Computed values

Formula; System; Functional; Shortest Al–Ru bond [Å]; Longest Al–Ru bond length [Å]; Bond length d(Al-Al) [Å]; Surface–adsorbate Al–O bond length [Å]
clean RuAl(110); "surface Al atom (bonded to 6 Ru and 2 Al, and to O of the adsorbate; 0.1 Å above the adsorbate-free surface's top heavy atom) beside intact adsorbed acetylacetone (enol), at a coverage of 1.00/nm²"; r2SCAN+rVV10; 2.55; 2.69; 3.00; 2.03